DFT results

Crystal & Space group & System & Theory & Remark & Result \\
\hline
monoclinic As2 Be2 Ge2 P1 Sb1 & C2 & - & HSE06 hybrid DFT & - & enthalpy of formation -0.20 eV atom⁻¹ \\
rhombohedral Al1 In3 P4 & R$\bar{3}$m & neutral P vacancy ($\mathrm{V_{P}}$) (next to 3 Al and 3 In), 32-atom cell, from the pure elements & SevenNet-0 (machine-learned potential) & - & formation enthalpy 1.26 eV \\
Ga5AlN3P3 & Cm & neutral H interstitial, 36-atom cell, from the pure elements & BEEF-vdW & doubtful: it includes the strain energy of another functional's geometry & formation enthalpy 1.90 eV \\
Na3CrCl6 & P-31c & Se substituting for Cl, 1 in 24 & DFT-LDA & doubtful: it includes the strain energy of another functional's geometry & energy of substitution 3.01 eV \\
tetragonal Al1 Pt6 Sc1 & P4/mmm & Ga atom occupying a Pt lattice site ($\mathrm{Ga_{Pt}}$) (next to 4 Al and 8 Pt), 1 in 24 & DFT (PBEsol) & - & density of states N(E) averaged over approximately E$_F$ ± 0.4 eV 0.450 states/eV per atom \\
monoclinic In2 S5 Sb2 Te1 & Cm & - & HSE06+D3(BJ) & doubtful & hole effective mass (harmonic mean over directions) 0.580 mₑ \\
hexagonal Ga1 In1 S1 Te1 & P$\bar{6}$m2 & - & HSE06+D3(BJ) & - & computed E$_{LUMO}$ − E$_{HOMO}$ 0.050 eV \\
Cr3Co & - & (001) film, about 8 Å thick ({110} on the underlying cubic axes) & DFT (PBEsol) & doubtful & density of states N(E) averaged over approximately E$_F$ ± 0.2 eV 1.260 states/eV per atom; spin polarization near the Fermi level 30.91 %; maximum atom-resolved spin moment 1.323 μ_B \\
HgZnS2 & I-42d & Li substituting for Zn, 1 in 8 & DFT (PBEsol) & - & energy of substitution 0.28 eV \\
Fe3O4 & Amm2 & Be substituting for Fe (site 1 of 2), 1 in 18 & HSE06 hybrid DFT & - & density of states N(E) averaged over approximately E$_F$ ± 0.4 eV 0.010 states/eV per atom; net magnetic moment of the simulation cell (spin only) 4 μ_B; maximum atom-resolved spin moment 4.119 μ_B \\
Y2VAsO8 & I-4m2 & (100) surface, 7.1 Å film & rSCAN & - & electron affinity 3.92 eV \\
tetragonal Hg2 S1 Te1 & I$\bar{4}$2d & (110) facet, 4.4 Å film & PBEsol+D3(BJ) & doubtful: it includes the strain energy of another functional's geometry & surface energy σ 0.41 J/m^2 \\